At the PBE+D3(BJ) level, a neutral Hf antisite on the Zr site (HfZr) in Hf1 Se4 Zr1 [No. 164] (24-atom cell, from the pure elements) shows an E_form of 0.05 eV.